Calculated properties

compound  case  theory  remark  result
gaseous GaH2Et⁺  doublet, cation of: ethyldihydridogallium  ωB97X-D3(BJ)  -  zero-point energy E_ZP 2.066 eV
gaseous Ti(allyl)Cl3⁻  doublet, anion of: (allyl)trichlorotitanium  ωB97X-D3(BJ)  -  zero-point energy E_ZP 2.003 eV
gaseous Ru(CO)2(N2)  name: dicarbonyl(dinitrogen)ruthenium  ωB97X-D3(BJ)  -  zero-point energy E_ZP 0.671 eV; lowest vibrational frequency in the harmonic approximation 43 1/cm; maximum harmonic vibrational wavenumber 2435 1/cm
gaseous TiF(OH)⁻  doublet, anion of: fluoro(hydroxo)titanium  ωB97X-D3(BJ)  -  zero-point energy E_ZP 0.362 eV
gaseous Re(O)Me⁻  quartet, anion of: methyloxorhenium  ωB97X-D3(BJ)  a ground state's spin is unsure  zero-point energy E_ZP 0.997 eV; lowest vibrational frequency in the harmonic approximation 147 1/cm; maximum harmonic vibrational wavenumber 3072 1/cm
gaseous MoH2Cl2  name: dichlorodihydridomolybdenum  ωB97X-D3(BJ)  -  zero-point energy E_ZP 0.413 eV; lowest vibrational frequency in the harmonic approximation 96 1/cm; maximum harmonic vibrational wavenumber 2033 1/cm
gaseous Ta(OMe)⁻  quartet, anion of: methoxotantalum  ωB97X-D3(BJ)  -  zero-point energy E_ZP 1.097 eV; lowest vibrational frequency in the harmonic approximation 100 1/cm; maximum harmonic vibrational wavenumber 3032 1/cm
gaseous Sn(NHMe)(NEtMe)⁺  doublet, cation of: (ethylmethylamido)(methylamido)tin  ωB97X-D3(BJ)  -  zero-point energy E_ZP 4.441 eV
gaseous W(NtBu)(NMe2)⁺  singlet, cation of: (tert-butylimido)(dimethylamido)tungsten  ωB97X-D3(BJ)  a ground state's spin is unsure  zero-point energy E_ZP 5.731 eV
gaseous TeMeBr⁻  doublet, anion of: bromo(methyl)tellurium  ωB97X-D3(BJ)  -  zero-point energy E_ZP 1.002 eV; lowest vibrational frequency in the harmonic approximation 81 1/cm; maximum harmonic vibrational wavenumber 3187 1/cm
gaseous CoCl2(PMe3)  name: dichloro(trimethylphosphine)cobalt  ωB97X-D3(BJ)  -  zero-point energy E_ZP 3.201 eV
gaseous W(CO)4(N2)  name: tetracarbonyl(dinitrogen)tungsten  ωB97X-D3(BJ)  -  zero-point energy E_ZP 1.135 eV